amorphous In-Ga oxide (In:Ga = 1:2), O atom (bonded to 3 In; 3.44 Å from the defect) at an O vacancy holding one H (charge -1; as H on metal; the missing O was bonded to 1 In and 2 Ga; nearest metals Ga at 1.5 Å, In at 1.6 Å, Ga at 2.3 Å, Ga at 3.3 Å and In at 3.4 Å) by LAK on r2SCAN geometries (remark: such values missed their lab check; a learned potential made the glass; metals trap two of the electrons, and in HSE06 such forms are almost never as stable as charge +1) -> quadrupole coupling C_Q of ¹⁷O 4.40 MHz
AlCl2F adsorbed on Al/Ir-terminated IrAl(110) precovered with 11.7 F per nm², 1.02 nm² cell by rev-vdW-DF2 (remark: the surface itself rearranges; an adsorbed state may be short-lived; the layer has a lower arrangement that the search missed; may include a further rebuilding of the surface) -> net Bader charge on the adsorbate -0.11 e, work function change on adsorption -0.57 eV, highest harmonic wavenumber of the adsorbate 568 cm-1
RuSi in Pm-3m, in compression along [110], other stresses relaxed by r2SCAN (remark: run without spin, though a magnetic state lies lower at the highest stress; past the first instability in r2SCAN) -> strain energy (at 10% compressive strain) 143.1 meV/atom, strain energy (at 12% compressive strain) 211.5 meV/atom, strain energy (at 12.9% compressive strain) 243.8 meV/atom, strain energy (at 14% compressive strain) 285.4 meV/atom, strain energy (at 16% compressive strain) 358.3 meV/atom
InGaZnO4 (R3m) with Sb on 11.1% of the Zn sites (1.4×10²¹ cm⁻³), crystal with Ga and Zn in separate layers, periodic array of neutral dopants, at the undoped r2SCAN lattice, site symmetry m, no spin-orbit coupling by LAK on r2SCAN geometries (remark: the same calculation in HSE06 missed its lab check; another form is close in energy, and other methods may prefer it) -> Fermi level above the valence band edge 3.541 eV, rise of the absorption edge 1.574 eV, optical effective mass of the electrons 0.516 m_e, unscreened plasma energy 1.91 eV